[PBE0-D3(BJ)/SMD//B3LYP-D4] NH3-aided aqueous reaction of water with the SiGe model cluster GeH(SiH3)2-SiH3 that breaks the Ge–Si bond, plus 3 explicit H2O, etchant conc. 1 M, proceeding directly with no adduct on a path other than the lowest found (remark: this method missed its lab check; ωB97M-V's barriers for Ge and SiGe are far above those from measured etch rates): activation free energy at 25 °C (largest rise from the reactants or any earlier minimum) = 174.0 kJ/mol
[ωB97M-V/SMD//B3LYP-D4] Si–O bond scission in SiF3-OSi(OH)3, a molecular model of SiO2, via acidic hydrolysis with H3O⁺ in water, without additional explicit water molecules, etchant 1 mol L⁻¹, associative route (remark: this method missed its lab check; with so few waters the barrier may be far off): activation free energy at 25 °C (largest rise from the reactants or any earlier minimum) = 109.7 kJ/mol, log₁₀(k_TST/s⁻¹) per bond (25 °C, [etchant] = 1 M) = -6.4, base-10 logarithm of the second-order rate constant per bond in L/(mol·s) from the Eyring equation at 25 °C and infinite dilution = -6.4
[r2SCAN-D4/SMD//B3LYP-D4] aqueous cleavage of the Si-H bond of SiH2(NH2)-H (a cluster model of hydrogen-rich nitride or polysilazane) by HF, 1 M etchant plus 3 more explicit water molecules, associative channel, second alternative to the lowest channel identified (remark: this method missed its lab check): activation free energy at 25 °C (largest rise from the reactants or any earlier minimum) = 101.1 kJ/mol
[DLPNO-CCSD(T)/CBS//B3LYP-D4 plus ωB97M-V/SMD solvation] acid-promoted Si-C bond cleavage of SiF3-CH2F by H3O⁺ in aqueous solution, a cluster model for as-deposited and plasma-treated low-k dielectrics, 1 M etchant, 3 more waters treated explicitly, associative channel (remark: this method missed its lab check; probably too high, as the hydronium must stay beside the bond): activation free energy at 25 °C (largest rise from the reactants or any earlier minimum) = 184.7 kJ/mol, log₁₀(k_TST/s⁻¹) per bond (25 °C, [etchant] = 1 M) = -19.6
[ωB97M-V/C-PCM//B3LYP-D4] Si-Si scission by HF(aq) (Si model cluster: SiF3-Si(OH)3), 1 M etchant, 3 more waters treated explicitly, associative channel (remark: this method missed its lab check): Gibbs free energy barrier at 25 °C (largest rise from the reactants or any preceding minimum, including off-path minima) = 85.8 kJ/mol, log₁₀(k_TST/s⁻¹) per bond (25 °C, [etchant] = 1 M) = -2.2
[PBE0-D3(BJ)/SMD//B3LYP-D4] aqueous Ta-O scission with H3PO4 as the etching species (TaO(OH)2-OTaO(OH)2 cluster for Ta2O5), no extra explicit waters, [etchant] = 1 mol/L, route where the incoming group first coordinates the metal (remark: this method missed its lab check; the metal has fewer neighbors than in many solids, so may react far more easily than its film; the metal may hold too few waters; ωB97M-V's barriers on metals are below measured ones; forms with a further bridge, which can be much lower, were left out): activation free energy at 25 °C (largest rise from the reactants or any earlier minimum) = 61.5 kJ/mol, log₁₀(k_TST/s⁻¹) per bond (25 °C, [etchant] = 1 M) = 2.0
[LC-ωPBE-D3(BJ)/SMD//B3LYP-D4] hydrolytic cleavage of the silicon–oxygen bond of the SiO2 model compound Si(OSiH3)(OH)2-OSiH3 by H2O in an aqueous medium, +2 explicit H2O, pure H2O, associative (remark: this method missed its lab check): activation free energy at 25 °C (largest rise from the reactants or any earlier minimum) = 91.1 kJ/mol, log10 of the Eyring rate constant per bond (s⁻¹) in pure water at 25 °C = -3.2
[r2SCAN-D4/SMD//B3LYP-D4] aqueous Si-O scission with H3PO4 as the etching species (Si(OSiH3)(OH)2-OSiH3 cluster for SiO2), 1 M etchant, 4 more waters treated explicitly, associative channel (remark: this method missed its lab check): activation free energy at 25 °C (largest rise from the reactants or any earlier minimum) = 66.9 kJ/mol, log₁₀(k_TST/s⁻¹) per bond (25 °C, [etchant] = 1 M) = 1.1
[ωB97M-V/C-PCM//B3LYP-D4] the aqueous cleavage of the Si-Si bond of SiH(SiH3)F-SiH3 (a cluster model of silicon) by water (helped by NH3), 3 further explicit waters, etchant at 1 mol/L, an alternative to the lowest path found, associative path (remark: this method missed its lab check): activation free energy at 25 °C (largest rise from the reactants or any earlier minimum) = 53.7 kJ/mol
[PBE0-D3(BJ)/SMD//B3LYP-D4] Si-O bond cleavage in the Si(OH)3-OC2H5 cluster model of deposited SiO2 by HF in aqueous solution, 1 M etchant, 3 more waters treated explicitly, associative channel (remark: this method missed its lab check): activation free energy at 25 °C (largest rise from the reactants or any earlier minimum) = 67.8 kJ/mol, log₁₀(k_TST/s⁻¹) per bond (25 °C, [etchant] = 1 M) = 0.9
[r2SCAN-D4/SMD//B3LYP-D4] the aqueous cleavage of the In-O bond of In(OH)2(H2O)-OSi(OH)3 (a cluster model of a silicate of In) by H3PO4, 3 further explicit waters, etchant at 1 mol/L, a path on which the metal first binds the new group (remark: this method missed its lab check; the metal has fewer neighbors than in many solids, so may react far more easily than its film; the metal may hold too few waters; ωB97M-V's barriers on metals are below measured ones; forms with a further bridge, which can be much lower, were left out): activation free energy at 25 °C (largest rise from the reactants or any earlier minimum) = 47.6 kJ/mol, log₁₀(k_TST/s⁻¹) per bond (25 °C, [etchant] = 1 M) = 4.5
[ωB97M-V/C-PCM//B3LYP-D4] Si–O bond cleavage by H3PO4 in the low-k organosilicate cluster model Si(CH3)(OH)2-OSiH3 in aqueous solution, 1 M etchant, 4 more waters treated explicitly, associative channel (remark: this method missed its lab check): activation free energy at 25 °C (largest rise from the reactants or any earlier minimum) = 84.6 kJ/mol, log₁₀(k_TST/s⁻¹) per bond (25 °C, [etchant] = 1 M) = -2.0